Relaxed structures from a DFT study of interstitial O near the interface of ZrO2/SiO2 on Si(001)

They can include metastable forms and reference structures, such as a clean host or a free molecule. Learned potentials proposed many of the starting structures, and made any amorphous part.

A periodic cell (H4O131Si122Zr33), relaxed in r2SCAN:
290
Lattice="10.8885 0 0 0 10.8885 0 1.0815 -0.3679 38.1182" pbc="T T T"
O 2.858 2.729 0.158
O 8.318 8.112 0.221
Si 4.037 3.853 0.302
Si 9.46 9.269 0.295
Si 1.594 1.733 0.43
Si 2 7.041 0.399
Si 4.098 9.381 0.44
Si 7.2 6.97 0.518
Si 7.513 1.798 0.585
Si 9.184 3.577 0.626
Si 2.823 0.049 1.632
Si 0.241 8.143 1.569
Si 8.48 0.019 1.74
Si 5.675 2.777 1.672
Si 3.029 5.457 1.742
Si 8.306 5.381 1.819
Si 5.63 8.192 1.766
Si 0.104 2.76 1.873
Si 4.27 1.374 2.996
Si 9.782 6.79 3.023
Si 1.529 9.528 3.023
Si 1.561 4.153 3.095
Si 7.031 9.57 3.072
Si 9.784 1.292 3.217
Si 6.926 4.098 3.182
Si 4.341 6.799 3.152
Si 5.626 0.023 4.41
Si 2.929 2.732 4.402
Si 2.91 8.184 4.412
Si 8.401 8.163 4.395
Si 8.348 2.701 4.466
Si 0.212 5.485 4.467
Si 0.254 10.832 4.519
Si 5.643 5.461 4.56
Si 1.605 1.367 5.816
Si 6.98 1.357 5.811
Si 4.251 4.074 5.831
Si 9.73 4.086 5.804
Si 1.566 6.84 5.812
Si 7.055 6.831 5.832
Si 4.282 9.537 5.792
Si 9.732 9.493 5.824
Si 8.358 -0.011 7.147
Si 2.948 0.011 7.191
Si 0.211 2.722 7.162
Si 5.639 2.725 7.17
Si 8.388 5.444 7.195
Si 2.906 5.462 7.165
Si 5.658 8.184 7.168
Si 11.089 8.154 7.195
Si 9.713 1.356 8.509
Si 1.555 4.109 8.528
Si 6.998 4.078 8.538
Si 4.291 6.798 8.524
Si 1.564 9.523 8.534
Si 7.025 9.535 8.54
Si 4.314 1.373 8.553
Si 9.741 6.799 8.572
Si 5.692 0.018 9.902
Si 11.05 -0.024 9.867
Si 8.355 2.708 9.893
Si 2.953 2.777 9.867
Si 5.641 5.437 9.905
Si 11.09 5.436 9.928
Si 2.941 8.163 9.886
Si 8.361 8.159 9.919
Si 1.562 1.378 11.109
Si 4.346 9.518 11.217
Si 7.027 1.36 11.317
Si 4.301 4.098 11.317
Si 9.687 4.08 11.258
Si 1.578 6.81 11.264
Si 6.989 6.793 11.277
Si 9.701 9.524 11.301
Si 2.956 0.058 12.421
Si 11.091 2.666 12.492
Si 11.1 8.163 12.625
Si 8.33 -0.039 12.72
Si 5.668 2.721 12.691
Si 8.327 5.437 12.657
Si 2.946 5.501 12.665
Si 5.667 8.173 12.659
Si 1.531 4.043 13.832
Si 1.66 9.6 13.789
Si 4.272 1.282 13.933
Si 9.808 1.311 13.944
Si 9.729 6.816 13.997
Si 6.979 4.084 14.113
Si 4.241 6.917 14.087
Si 6.977 9.495 14.164
Si 2.669 2.482 15.124
Si 0.568 0.186 15.215
Si 8.718 2.902 15.224
Si 10.897 5.173 15.177
Si 3.261 8.761 15.268
Si 5.077 10.393 15.273
Si 5.833 5.783 15.369
Si 8.208 7.894 15.471
O 1.591 1.379 15.672
O 9.748 4.094 15.707
O 7.061 6.778 15.776
H 0.763 5.793 16.288
O 3.259 3.204 16.462
O 8.32 2.021 16.561
O 11.19 10.245 16.609
H 5.363 -0.042 16.666
O 2.461 8.625 16.728
O 5.119 5.514 16.824
O 8.809 8.253 16.969
O 6.448 3.446 17.512
Si 1.243 9.319 17.573
O 11.345 3.759 17.85
Si 7.748 2.607 17.953
Si 2.921 3.263 18.037
O 9.705 5.985 17.954
Si 5.492 4.597 18.091
Si 9.648 7.59 18.199
O 11.149 8.196 18.208
O 1.704 4.322 18.394
O 2.725 1.776 18.584
O 8.875 3.546 18.628
Si 10.119 4.574 18.634
O 4.156 3.995 18.763
O 1.91 10.181 18.772
O 7.24 1.501 18.991
O 6.28 5.364 19.273
Si 2.062 0.693 19.573
O 8.927 7.841 19.654
O 0.589 1.262 19.953
O 10.576 4.852 20.143
O 6.634 10.087 20.052
Si 7.477 0.58 20.293
O 9.093 0.369 20.408
O 2.941 0.533 20.917
Si 6.435 5.176 20.872
Si 10.373 1.068 21.092
Si 9.195 8.062 21.244
O 7.842 4.593 21.368
Zr 5.958 8.822 21.391
O 5.292 4.181 21.47
O 6.336 6.687 21.478
O 10.396 9.014 21.541
O 7.054 1.23 21.701
O 3.253 5.769 21.733
O 10.06 2.467 21.915
Zr 9.799 4.518 21.882
O 4.094 8.256 21.955
O 9.372 6.664 22.105
O 7.859 8.616 22.095
O 2.885 3.145 22.206
Si 3.909 4.38 22.247
O 1.51 7.665 22.248
O 10.964 0.299 22.4
Si 2.989 7.184 22.458
O 5.293 10.354 22.649
Zr 3.194 1.024 22.825
O 11.358 4.863 23.199
Zr 11.544 9.237 23.179
Zr 7.608 6.628 23.339
O 2.54 9.966 23.374
Zr 6.587 0.869 23.615
O 4.915 1.996 23.691
O 1.618 1.808 23.797
O 3.878 4.607 23.904
O 6.488 5.034 23.923
Zr 10.436 1.546 24.042
O 8.901 4.881 24.004
O 8.42 2.007 24.066
O 3.33 7.209 24.126
O 5.884 7.636 24.051
Zr 1.88 3.827 24.228
Zr 4.416 9.214 24.217
Zr 10.438 6.035 24.835
O 8.707 7.446 24.847
O 11.456 7.85 24.774
O 10.646 10.615 24.835
O 6.248 10.148 24.958
Zr 7.542 3.636 25.119
Zr 5.044 5.963 25.073
O 3.733 0.325 25.163
O 11.003 3.112 25.323
O 6.61 1.682 25.645
O 1.392 5.477 25.575
Zr 4.563 2.224 25.843
O 2.729 3.033 25.983
O 5.612 4.032 26.036
Zr 2.143 7.319 26.127
O 3.735 8.759 26.137
O 6.692 6.301 26.439
O 3.771 6.029 26.627
O 8.602 9.775 26.608
O 9.784 6.017 26.711
Zr 6.803 -0.221 26.856
Zr 8.297 7.602 26.87
Zr 10.52 10.422 26.909
O 1.482 0.802 26.99
O 8.013 3.763 27.03
O 1.297 9.139 27
Zr 3.042 10.473 27.022
O 9.934 1.479 27.13
Zr 0.943 2.753 27.238
O 4.735 0.875 27.465
O 6.488 8.838 27.695
Zr 6.505 4.916 28.006
O 9.985 7.977 28.13
O 1.885 6.869 28.189
O 7.29 1.13 28.319
O 10.405 3.946 28.327
O 2.264 3.761 28.443
Zr 8.909 2.495 28.546
O 4.918 3.648 28.561
Zr 3.362 5.476 28.632
O 8.025 6.203 28.674
Zr 9.963 5.895 28.891
O 5.215 6.388 28.994
O 2.823 9.674 29.003
O 10.624 10.36 29.023
Zr 0.85 8.537 29.13
Zr 5.619 1.868 29.361
O 0.873 1.896 29.52
Zr 5.787 8.329 29.547
O 7.308 3.471 29.556
O 5.422 10.507 29.836
O 3.721 1.51 30.027
O 11.052 6.987 30.278
Zr 2.338 2.969 30.364
O 9.243 1.87 30.458
O 2.871 5.117 30.524
O 7.401 8.215 30.558
Zr 3.598 10.361 30.686
Zr 10.889 0.501 30.766
O 9.556 4.667 30.919
O 0.974 9.396 31.049
O 4.439 8.486 31.083
O 5.849 2.507 31.421
Zr 7.925 3.259 31.579
O 1.952 0.904 31.787
O 1.054 3.698 31.861
Si 7.708 8.425 32.131
O 3.522 3.4 32.238
Si 10.58 4.525 32.152
O 7.074 4.961 32.255
Zr 11.173 7.92 32.339
O 2.422 7.234 32.448
O 9.174 7.882 32.408
O 9.872 0.076 32.47
O 7.441 9.972 32.502
Si 4.839 2.611 32.699
Zr 2.528 5.198 32.654
O 7.817 1.721 32.828
O 11.228 5.85 32.799
O 3.186 9.861 32.892
O 6.514 7.605 32.96
Si 8.4 0.252 33.118
O 4.262 1.133 33.079
Si 2.743 0.505 33.174
O 4.739 5.953 33.17
Zr 4.079 7.987 33.18
O 9.767 3.623 33.27
Si 6.385 5.954 33.294
O 5.445 3.322 34.038
O 11.199 8.742 34.15
O 1.92 0.803 34.496
O 2.415 5.216 34.619
O 8.258 0.073 34.741
O 7.198 5.838 34.703
Si 9.986 3.455 34.926
O 3.404 7.622 35.031
O 11.51 2.9 35.273
O 8.792 2.519 35.449
O 9.251 7.479 35.446
O 3.487 2.552 35.522
O 9.643 4.925 35.495
Si 1.956 1.968 35.635
Si 5.115 2.805 35.567
Si 10.745 8.152 35.577
O 6.202 1.578 35.715
Si 8.487 6.067 35.677
Si 2.425 6.46 35.653
Si 7.815 1.253 35.754
O 11.81 6.992 35.944
O 5.44 3.808 36.815
O 10.798 9.233 36.818
O 1.867 1.27 37.097
O 2.856 5.88 37.111
O 7.858 6 37.174
O 8.162 0.788 37.253
H 5.828 9.585 37.347
H 10.752 3.632 37.416
O 4.099 7.876 38.08

A periodic cell (H4O131Si122Zr33), relaxed in r2SCAN:
290
Lattice="10.8885 0 0 0 10.8885 0 1.0815 -0.3679 38.1182" pbc="T T T"
O 2.861 2.744 0.159
O 8.323 8.126 0.22
Si 4.042 3.868 0.298
Si 9.466 9.283 0.29
Si 1.599 1.746 0.432
Si 2.008 7.057 0.399
Si 4.107 9.396 0.438
Si 7.206 6.984 0.517
Si 7.519 1.812 0.585
Si 9.191 3.593 0.624
Si 2.833 0.065 1.632
Si 0.249 8.161 1.566
Si 8.49 0.036 1.739
Si 5.682 2.795 1.67
Si 3.039 5.474 1.741
Si 8.316 5.398 1.818
Si 5.639 8.209 1.765
Si 0.11 2.778 1.873
Si 4.278 1.393 2.996
Si 9.79 6.809 3.021
Si 1.537 9.546 3.022
Si 1.569 4.171 3.093
Si 7.039 9.588 3.071
Si 9.791 1.311 3.218
Si 6.933 4.118 3.18
Si 4.349 6.818 3.152
Si 5.635 0.044 4.409
Si 2.937 2.753 4.401
Si 2.919 8.205 4.411
Si 8.411 8.183 4.394
Si 0.264 -0.035 4.519
Si 8.356 2.723 4.465
Si 0.222 5.505 4.465
Si 5.653 5.482 4.559
Si 1.614 1.389 5.816
Si 6.988 1.38 5.81
Si 4.259 4.097 5.83
Si 9.739 4.108 5.803
Si 1.574 6.862 5.809
Si 7.065 6.853 5.832
Si 9.742 9.515 5.823
Si 4.291 9.559 5.791
Si 8.369 0.015 7.143
Si 2.959 0.035 7.191
Si 0.221 2.746 7.161
Si 5.645 2.748 7.17
Si 2.916 5.489 7.163
Si 8.4 5.468 7.194
Si 0.213 8.177 7.194
Si 5.669 8.208 7.167
Si 9.724 1.379 8.508
Si 1.566 4.135 8.524
Si 7.007 4.101 8.534
Si 4.301 6.826 8.523
Si 1.577 9.546 8.533
Si 7.034 9.566 8.536
Si 4.321 1.398 8.558
Si 9.751 6.826 8.571
Si 5.703 0.045 9.904
Si 11.063 -0.002 9.866
Si 8.36 2.728 9.89
Si 2.957 2.803 9.871
Si 5.652 5.464 9.898
Si 11.105 5.463 9.923
Si 2.959 8.197 9.892
Si 8.374 8.197 9.913
Si 1.565 1.401 11.115
Si 9.695 4.103 11.242
Si 4.362 9.555 11.233
Si 7.037 1.381 11.325
Si 4.316 4.124 11.311
Si 1.593 6.839 11.259
Si 6.994 6.835 11.258
Si 9.712 9.557 11.305
Si 2.976 0.107 12.437
Si 11.074 2.677 12.49
Si 8.342 5.482 12.615
Si 11.119 8.196 12.619
Si 8.341 -0.013 12.739
Si 5.68 2.75 12.695
Si 2.965 5.529 12.655
Si 5.689 8.203 12.671
Si 1.54 4.055 13.784
Si 1.673 9.639 13.787
Si 4.289 1.327 13.97
Si 9.787 1.353 13.986
Si 9.741 6.834 13.969
Si 7.005 4.148 14.069
Si 4.258 6.941 14.087
Si 7.012 9.508 14.194
Si 2.657 2.533 15.135
Si 10.915 5.187 15.122
Si 0.571 0.22 15.214
Si 8.695 2.982 15.243
Si 3.279 8.79 15.256
Si 5.099 10.415 15.283
Si 5.858 5.804 15.361
Si 8.26 7.879 15.494
O 1.588 1.417 15.68
O 9.809 4.099 15.723
O 7.077 6.8 15.79
H 0.818 5.826 16.195
O 8.065 2.164 16.524
O 3.138 3.321 16.479
O 11.205 10.267 16.602
H 5.37 -0.038 16.684
O 2.481 8.646 16.715
O 5.152 5.484 16.796
O 8.926 8.133 16.985
Si 1.297 9.387 17.569
O 5.948 3.2 17.736
Si 7.415 2.574 17.937
Si 2.647 3.425 18.018
O 10.07 5.964 18.021
O 1.198 4.126 18.107
Si 5.243 4.601 18.132
Si 9.793 7.552 18.236
O 11.228 8.3 18.291
O 9.709 3.308 18.48
O 8.323 3.806 18.587
O 2.694 1.962 18.671
O 3.761 4.362 18.731
Si 10.687 4.638 18.714
O 2.023 10.299 18.689
O 7.264 1.338 18.926
O 6.138 5.309 19.276
Si 2.091 0.77 19.568
O 8.999 7.749 19.661
O 0.582 1.23 19.95
O 6.642 9.998 20.058
Si 7.481 0.497 20.28
O 10.812 4.913 20.286
O 9.094 0.304 20.424
O 2.962 0.56 20.908
Si 6.403 5.134 20.86
Si 10.366 1.034 21.087
O 7.837 4.594 21.343
Si 9.214 8.01 21.253
Zr 5.946 8.765 21.409
O 5.28 4.126 21.485
O 6.306 6.642 21.474
O 10.39 8.991 21.561
O 7.039 1.183 21.668
O 3.252 5.741 21.75
O 10.041 2.439 21.894
Zr 9.795 4.488 21.884
O 4.069 8.232 21.954
O 9.393 6.627 22.135
O 7.861 8.55 22.082
O 2.861 3.127 22.223
Si 3.9 4.349 22.264
O 1.494 7.629 22.268
O 10.974 0.283 22.399
Si 2.977 7.156 22.469
O 5.288 10.321 22.648
Zr 3.184 1.006 22.827
O 11.338 4.818 23.223
Zr 11.539 9.218 23.19
Zr 7.6 6.588 23.327
O 2.536 9.946 23.37
Zr 6.58 0.845 23.595
O 4.909 1.971 23.682
O 1.612 1.782 23.812
O 3.872 4.576 23.921
O 6.476 5.003 23.928
Zr 10.43 1.523 24.04
O 8.891 4.846 23.999
O 5.876 7.613 24.031
O 8.412 1.979 24.051
O 3.323 7.185 24.136
Zr 1.87 3.801 24.245
Zr 4.409 9.194 24.219
Zr 10.427 6.017 24.828
O 8.688 7.414 24.842
O 11.443 7.833 24.785
O 10.637 10.595 24.837
O 6.244 10.13 24.952
Zr 7.534 3.607 25.12
Zr 5.039 5.944 25.077
O 3.728 0.303 25.165
O 10.995 3.076 25.338
O 6.604 1.662 25.634
O 1.379 5.458 25.579
Zr 4.557 2.204 25.836
O 2.722 3.008 25.999
O 5.606 4.011 26.046
Zr 2.135 7.297 26.133
O 3.73 8.738 26.14
O 6.677 6.289 26.442
O 3.763 6.006 26.63
O 8.596 9.753 26.602
O 9.773 5.998 26.706
Zr 6.801 -0.235 26.849
Zr 8.29 7.582 26.864
Zr 10.514 10.397 26.914
O 1.474 0.777 26.996
O 8.006 3.746 27.03
O 1.295 9.12 27.004
Zr 3.038 10.455 27.023
O 9.924 1.452 27.142
Zr 0.937 2.727 27.251
O 4.728 0.865 27.464
O 6.478 8.83 27.694
Zr 6.498 4.9 28.008
O 9.985 7.963 28.121
O 1.879 6.849 28.194
O 7.28 1.116 28.316
O 10.396 3.928 28.329
Zr 8.9 2.478 28.547
O 2.254 3.75 28.452
O 4.909 3.642 28.575
Zr 3.36 5.46 28.638
O 8.022 6.189 28.671
Zr 9.96 5.88 28.886
O 5.211 6.379 28.996
O 2.821 9.656 29.004
O 10.618 10.341 29.029
Zr 0.848 8.521 29.132
Zr 5.612 1.853 29.363
O 0.87 1.879 29.523
Zr 5.782 8.321 29.547
O 7.302 3.457 29.557
O 5.415 10.499 29.84
O 3.713 1.497 30.03
O 11.042 6.976 30.279
Zr 2.333 2.958 30.369
O 9.237 1.856 30.459
O 2.866 5.106 30.531
O 7.397 8.212 30.558
Zr 3.59 10.35 30.689
Zr 10.884 0.488 30.769
O 9.552 4.655 30.919
O 4.434 8.476 31.085
O 0.976 9.384 31.051
O 5.844 2.495 31.423
Zr 7.92 3.249 31.579
O 1.948 0.894 31.792
O 1.049 3.686 31.866
Si 7.704 8.418 32.131
O 3.518 3.389 32.243
Si 10.576 4.516 32.152
O 7.071 4.951 32.258
Zr 11.17 7.909 32.339
O 9.171 7.874 32.408
O 9.869 0.067 32.475
O 2.419 7.224 32.45
O 7.439 9.963 32.509
Si 4.836 2.601 32.701
Zr 2.524 5.188 32.659
O 7.814 1.714 32.831
O 11.224 5.84 32.8
O 3.183 9.852 32.896
O 6.511 7.596 32.958
Si 8.397 0.245 33.123
O 4.26 1.125 33.085
Si 2.741 0.497 33.178
O 4.737 5.944 33.175
Zr 4.077 7.978 33.178
O 9.762 3.617 33.273
Si 6.383 5.945 33.296
O 5.446 3.316 34.037
O 11.2 8.738 34.147
O 1.92 0.799 34.502
O 2.411 5.216 34.626
O 8.255 0.07 34.747
O 7.199 5.835 34.705
Si 9.985 3.454 34.928
O 3.402 7.623 35.032
O 11.508 2.897 35.274
O 9.252 7.481 35.445
O 8.79 2.519 35.452
O 3.487 2.554 35.523
O 9.643 4.924 35.496
Si 1.956 1.968 35.636
Si 5.115 2.806 35.568
Si 10.746 8.154 35.576
O 6.2 1.579 35.723
Si 8.488 6.068 35.677
Si 2.424 6.462 35.656
Si 7.813 1.253 35.758
O 11.809 6.995 35.95
O 5.441 3.816 36.811
O 10.8 9.242 36.812
O 1.869 1.276 37.101
O 2.86 5.891 37.115
O 7.862 6.008 37.176
O 8.163 0.793 37.258
H 5.838 9.599 37.345
H 10.76 3.649 37.415
O 4.108 7.891 38.077

A periodic cell (H4O131Si122Zr33), relaxed in r2SCAN:
290
Lattice="10.8885 0 0 0 10.8885 0 1.0815 -0.3679 38.1182" pbc="T T T"
O 2.874 2.758 0.155
O 8.337 8.138 0.216
Si 4.054 3.883 0.291
Si 9.478 9.297 0.284
Si 1.613 1.759 0.433
Si 2.023 7.073 0.397
Si 4.123 9.41 0.429
Si 7.22 6.996 0.516
Si 7.534 1.827 0.583
Si 9.208 3.609 0.618
Si 2.853 0.081 1.627
Si 0.266 8.181 1.561
Si 8.509 0.053 1.734
Si 5.699 2.816 1.664
Si 3.059 5.492 1.736
Si 8.336 5.415 1.814
Si 5.656 8.228 1.76
Si 0.128 2.798 1.87
Si 4.299 1.411 2.99
Si 9.811 6.828 3.016
Si 1.557 9.565 3.017
Si 1.589 4.191 3.088
Si 4.369 6.837 3.148
Si 7.059 9.607 3.065
Si 9.811 1.33 3.213
Si 6.953 4.136 3.176
Si 5.659 0.066 4.403
Si 2.96 2.775 4.394
Si 2.941 8.226 4.406
Si 8.433 8.205 4.388
Si 0.288 -0.013 4.513
Si 8.378 2.743 4.461
Si 0.246 5.528 4.459
Si 5.677 5.505 4.554
Si 1.638 1.412 5.809
Si 7.011 1.402 5.806
Si 4.283 4.12 5.823
Si 9.765 4.131 5.796
Si 1.598 6.884 5.805
Si 7.09 6.876 5.826
Si 9.766 9.539 5.816
Si 4.315 9.582 5.784
Si 8.396 0.04 7.138
Si 2.985 0.061 7.183
Si 0.249 2.772 7.155
Si 5.671 2.773 7.165
Si 2.945 5.514 7.158
Si 8.429 5.493 7.186
Si 0.238 8.202 7.186
Si 5.696 8.234 7.161
Si 9.752 1.407 8.502
Si 7.037 4.128 8.524
Si 1.597 4.161 8.518
Si 4.33 6.853 8.518
Si 1.604 9.572 8.523
Si 7.062 9.591 8.53
Si 4.346 1.424 8.551
Si 9.778 6.854 8.565
Si 11.092 0.025 9.855
Si 5.732 0.074 9.896
Si 2.99 2.833 9.868
Si 8.39 2.759 9.883
Si 5.689 5.492 9.89
Si 11.14 5.495 9.912
Si 2.99 8.23 9.883
Si 8.4 8.223 9.911
Si 1.596 1.426 11.103
Si 9.729 4.141 11.229
Si 1.629 6.872 11.249
Si 4.395 9.585 11.228
Si 7.064 1.413 11.316
Si 4.36 4.153 11.305
Si 7.024 6.86 11.263
Si 9.739 9.588 11.296
Si 3.015 0.143 12.429
Si 11.103 2.709 12.467
Si 8.385 5.515 12.618
Si 3.018 5.572 12.637
Si 11.15 8.23 12.605
Si 8.362 0.017 12.727
Si 5.722 2.782 12.699
Si 5.715 8.231 12.674
Si 1.594 4.087 13.734
Si 1.705 9.673 13.765
Si 4.325 1.361 13.973
Si 9.799 1.399 13.959
Si 9.78 6.879 13.97
Si 7.058 4.176 14.078
Si 4.293 6.971 14.105
Si 7.034 9.542 14.193
Si 2.689 2.583 15.119
Si 10.989 5.223 15.071
Si 0.593 0.279 15.154
Si 8.748 3.017 15.27
Si 3.28 8.818 15.265
Si 5.115 10.44 15.289
Si 5.922 5.834 15.357
Si 8.3 7.933 15.502
O 1.606 1.471 15.631
O 9.901 4.122 15.672
O 7.127 6.842 15.805
H 0.918 5.841 16.133
O 3.133 3.347 16.488
O 8.181 2.211 16.588
O 11.216 10.362 16.555
H 5.394 -0.011 16.688
O 2.435 8.679 16.704
O 5.237 5.451 16.782
O 8.964 8.23 16.988
Si 1.319 9.533 17.551
O 6.134 3.241 17.823
Si 7.514 2.436 18.038
Si 2.629 3.504 18.019
O 10.431 6.26 18.012
O 1.132 4.131 18.073
Si 5.317 4.6 18.138
O 9.175 4.215 18.241
Si 9.854 7.747 18.265
O 11.189 8.639 18.423
O 2.146 10.456 18.581
O 3.8 4.415 18.684
Si 10.675 4.812 18.667
O 2.681 2.096 18.773
O 7.126 1.131 18.873
O 8.687 3.086 19.032
O 6.17 5.334 19.298
Si 2.089 0.84 19.575
O 8.99 7.77 19.662
O 11.428 1.189 19.926
O 6.616 9.87 20.092
Si 7.432 0.384 20.274
O 10.776 4.809 20.258
O 9.057 0.258 20.401
O 2.924 0.565 20.924
Si 6.369 5.111 20.882
Si 10.33 0.987 21.073
Si 9.187 7.983 21.266
O 7.792 4.575 21.39
O 5.234 4.096 21.468
O 6.253 6.605 21.516
Zr 5.9 8.704 21.477
O 10.354 8.964 21.594
O 7.001 1.1 21.652
O 3.206 5.71 21.762
O 10.003 2.386 21.896
Zr 9.761 4.43 21.869
O 4.006 8.202 21.944
O 9.373 6.577 22.11
O 7.84 8.495 22.114
O 2.831 3.097 22.241
Si 3.866 4.322 22.271
O 1.44 7.585 22.301
O 10.952 0.251 22.391
Si 2.93 7.125 22.484
O 5.22 10.305 22.672
Zr 3.165 0.971 22.842
O 11.3 4.764 23.213
Zr 11.504 9.194 23.213
Zr 7.589 6.542 23.324
O 2.504 9.914 23.389
Zr 6.548 0.813 23.596
O 4.887 1.951 23.691
O 1.586 1.744 23.822
O 3.848 4.553 23.926
O 6.447 4.973 23.938
Zr 10.403 1.498 24.028
O 8.379 1.95 24.044
O 8.866 4.811 24.002
O 5.844 7.598 24.013
O 3.294 7.163 24.148
Zr 1.844 3.766 24.244
Zr 4.372 9.173 24.247
Zr 10.406 5.98 24.827
O 8.667 7.378 24.838
O 11.41 7.806 24.809
O 10.607 10.573 24.838
O 6.225 10.105 24.955
Zr 7.508 3.576 25.122
Zr 5.014 5.925 25.079
O 3.708 0.273 25.178
O 10.968 3.046 25.339
O 6.581 1.636 25.64
O 1.359 5.429 25.569
Zr 4.536 2.184 25.846
O 2.698 2.98 26.001
O 5.582 3.987 26.055
Zr 2.106 7.269 26.142
O 3.706 8.71 26.163
O 6.651 6.273 26.441
O 3.739 5.979 26.633
O 8.576 9.728 26.603
O 9.756 5.972 26.706
Zr 6.784 -0.256 26.852
Zr 8.273 7.557 26.861
Zr 10.492 10.375 26.919
O 1.452 0.753 27.003
O 7.985 3.724 27.031
O 1.274 9.1 27.013
Zr 3.017 10.433 27.04
O 9.904 1.429 27.151
Zr 0.915 2.704 27.253
O 4.707 0.848 27.473
O 6.458 8.81 27.697
Zr 6.477 4.881 28.009
O 9.966 7.94 28.12
O 1.852 6.822 28.198
O 7.261 1.096 28.32
O 10.377 3.908 28.33
O 2.235 3.728 28.455
Zr 8.879 2.46 28.55
O 4.889 3.625 28.584
Zr 3.343 5.438 28.643
O 8.003 6.17 28.669
Zr 9.942 5.861 28.888
O 5.194 6.36 28.999
O 2.801 9.635 29.015
O 10.595 10.319 29.034
Zr 0.827 8.502 29.137
Zr 5.595 1.834 29.367
O 0.854 1.859 29.529
O 7.284 3.442 29.559
Zr 5.77 8.301 29.551
O 5.399 10.48 29.844
O 3.697 1.478 30.037
O 11.022 6.958 30.283
Zr 2.317 2.939 30.374
O 9.22 1.839 30.463
O 2.849 5.088 30.536
O 7.387 8.2 30.562
Zr 3.576 10.331 30.696
Zr 10.867 0.47 30.774
O 9.54 4.638 30.92
O 4.422 8.457 31.088
O 0.958 9.368 31.055
O 5.831 2.479 31.424
Zr 7.905 3.234 31.582
O 1.933 0.877 31.8
O 1.036 3.668 31.87
Si 7.694 8.406 32.136
O 3.505 3.374 32.248
Si 10.563 4.5 32.153
O 7.062 4.939 32.262
Zr 11.159 7.891 32.342
O 9.159 7.862 32.415
O 9.856 0.058 32.483
O 2.409 7.206 32.452
O 7.427 9.951 32.517
Si 4.825 2.586 32.703
Zr 2.511 5.172 32.666
O 7.799 1.702 32.837
O 11.213 5.823 32.802
O 3.173 9.837 32.899
O 6.499 7.584 32.96
Si 8.384 0.234 33.13
O 4.249 1.109 33.089
Si 2.731 0.482 33.184
O 4.729 5.93 33.184
Zr 4.069 7.962 33.179
O 9.749 3.604 33.275
Si 6.376 5.933 33.301
O 5.442 3.303 34.034
O 11.199 8.728 34.145
O 1.917 0.788 34.511
O 2.401 5.21 34.633
O 7.197 5.829 34.708
O 8.244 0.064 34.755
Si 9.979 3.447 34.928
O 3.393 7.619 35.033
O 11.503 2.889 35.273
O 9.251 7.479 35.445
O 8.784 2.515 35.456
O 3.483 2.553 35.522
O 9.641 4.92 35.495
Si 1.954 1.964 35.638
Si 5.112 2.804 35.568
Si 10.745 8.152 35.576
O 6.194 1.576 35.732
Si 8.488 6.066 35.678
Si 2.418 6.459 35.66
Si 7.808 1.249 35.764
O 11.804 6.992 35.958
O 5.444 3.824 36.8
O 10.805 9.25 36.803
O 1.874 1.28 37.108
O 2.864 5.897 37.119
O 7.869 6.013 37.18
O 8.165 0.795 37.265
H 5.853 9.611 37.334
H 10.779 3.668 37.41
O 4.124 7.903 38.068
